Simulation summary

Compound & Case & Theory & Remark & Rice-Wang change in work of separation per solute atom, solute on the Ti fracture surface (negative if embrittling) [eV] \\
\hline
Cl substituting for Al at the coincidence interface of Al3Sc(111) with Ti(0001) & one solute atom per 0.87 nm², matched at 1:4 surface cells, rotated by 0°, Ti strained by -1.6% and -1.6% & PBEsol & the same calculation in r2SCAN missed its lab check; an idealized interface, with no sites tried inside the Ti; the conductor would break within itself first & -2.39 \\